Zn₂MgTe₃ (Pmn2₁) by DFT-PBEsol (remark: without LO-TO splitting) → highest optical phonon frequency at Γ 271 cm-1
ordered Sn₀.₅Ge₀.₅Se₂ (C2), uniaxially strained by -3% along [100], zero transverse strain by DFT-PBEsol (remark: without LO-TO splitting) → highest optical phonon frequency at Γ 281 cm-1
Ga₄PAs₂Sb (Pmm2) by GFN1-xTB (tight binding) (remark: without LO-TO splitting) → highest optical phonon frequency at Γ 301 cm-1
Au₄PtBa (Cmmm), external pressure of 1 GPa by DFT-HSE06 (remark: without LO-TO splitting) → highest optical phonon frequency at Γ 172 cm-1
purple gold (Al₂Au), ε_biax = -0.5% in the (111) plane by DFT-r2SCAN (remark: without LO-TO splitting) → highest optical phonon frequency at Γ 266 cm-1
Ga₂AgPd₂ (P3̄m1) by PET-OMat-S (machine-learned potential) (remark: without LO-TO splitting) → highest optical phonon frequency at Γ 207 cm-1
CaMgC4 (Cmmm) by DFT-r2SCAN (remark: without LO-TO splitting) → highest optical phonon frequency at Γ 1988 cm-1
Cd₃BeS₃Se (P3m1), external pressure of 1 GPa by DFT-PBEsol (remark: without LO-TO splitting) → highest optical phonon frequency at Γ 536 cm-1
CoGe2 (Fm-3m) by DFT-HSE06 (remark: without LO-TO splitting) → highest optical phonon frequency at Γ 234 cm-1
ZnIn4N4S (R3m), -1% biaxial strain in the (0001) plane by PET-OMAD-S (machine-learned potential) (remark: without LO-TO splitting) → highest optical phonon frequency at Γ 590 cm-1
Al₂S₂IBr (Cm), under +1.2% shear between [010] and [100] by HSE06+D3 (remark: without LO-TO splitting) → highest optical phonon frequency at Γ 500 cm-1
Sn2PbGeSe2Te2 (Pm), +1.6% biaxial strain in the (001) plane by rVV10 (remark: without LO-TO splitting) → highest optical phonon frequency at Γ 173 cm-1
PbZn4SeTe4 (R3m), on the lattice of CdZn4SeTe4 by PET-OMat-S (machine-learned potential) (remark: without LO-TO splitting) → highest optical phonon frequency at Γ 217 cm-1
Pd₂LuBaP₂ (P3̄m1) by PET-OMat-S (machine-learned potential) (remark: without LO-TO splitting) → highest optical phonon frequency at Γ 292 cm-1
RbLiWO4 (I-4) by DFT-PBEsol (remark: without LO-TO splitting) → highest optical phonon frequency at Γ 945 cm-1
Li₂K₂SeTe (P4mm), uniaxial [110] strain of +1.2% by DFT-HSE06 (remark: without LO-TO splitting) → highest optical phonon frequency at Γ 347 cm-1